Calculated properties

## variant 2 of the Ru (10-14) GB
r2SCAN (CP2K, on a learned potential's structure, mesh ang: 28, transmission mesh ang: 130) results
GB resistance-area product (RA): 0.512 fΩ m²

## B hopping along Si²⁺-O-Si⁴⁺ at a Si(001)/SiO2 interface, model A (across 27: Si-O-Si 161°) with charge +1
r2SCAN (CP2K, on a learned potential's structure) results
formation energy (references: atom in bulk crystalline Si, host with the same charge): 1.85 eV
hopping barrier: 1.66 eV